Computed values

SrSi7N10 [Pc] / r2SCAN+rVV10 / E_f -1.37 eV atom⁻¹
Ca2GeO4 [P-3m1] / r2SCAN meta-GGA / E_f -2.72 eV atom⁻¹
Si3Te2S [P-3m1] / r2SCAN+rVV10 / E_f 0.23 eV atom⁻¹
Ag2CdGeSeS3 [Cm] / HSE06 hybrid DFT / E_f -0.43 eV atom⁻¹
MnFe6Al3 [P21/m] / r2SCAN meta-GGA / E_f -0.15 eV atom⁻¹
Mg2Cd2Te3Se [C2] / r2SCAN+rVV10 / E_f -0.84 eV atom⁻¹
Rb2LaNb2O7 [Cmcm] / r2SCAN meta-GGA / E_f -2.92 eV atom⁻¹
Mn6CoRu [C2/m] / r2SCAN meta-GGA / E_f -0.13 eV atom⁻¹
Cd3BeS4 [I-42m] / r2SCAN+rVV10 / E_f -0.87 eV atom⁻¹
Cu4ZnAl [P3m1] / r2SCAN meta-GGA / E_f -0.15 eV atom⁻¹
zincblende BAs / HSEsol / E_f -0.13 eV atom⁻¹
Cu2AlBS4 [I-4] / r2SCAN+rVV10 / E_f -0.70 eV atom⁻¹
V3GaC [Cmcm] / r2SCAN meta-GGA / E_f -0.49 eV atom⁻¹
MgGa2GeN4 [I-42m] / r2SCAN meta-GGA / E_f -0.67 eV atom⁻¹
Na2Ta4O11 [R-3c] / r2SCAN meta-GGA / E_f -2.99 eV atom⁻¹
Mn5FeCo6 [Cmmm] / r2SCAN meta-GGA / E_f -0.12 eV atom⁻¹
delafossite YCuO2 [R-3m] / r2SCAN+U / E_f -2.67 eV atom⁻¹
ordered Mg0.2Cd0.8S [I-4] / r2SCAN+U / E_f -0.97 eV atom⁻¹
Y6MoO12 [R-3] / r2SCAN meta-GGA / E_f -3.56 eV atom⁻¹
gamma-Ca2SiO4 / r2SCAN meta-GGA / E_f -3.33 eV atom⁻¹ [experiment: formation enthalpy = -2253 kJ/mol (γ, 298 K)]
LiGdMo2O8 [P2/c] / r2SCAN+U / E_f -2.48 eV atom⁻¹
Ca2PN3 [Cmce] / r2SCAN meta-GGA / E_f -1.33 eV atom⁻¹
Hf4NiSi [P4/mcc] / r2SCAN meta-GGA / E_f -0.52 eV atom⁻¹
HfMnAl [Imma] / r2SCAN meta-GGA / E_f -0.39 eV atom⁻¹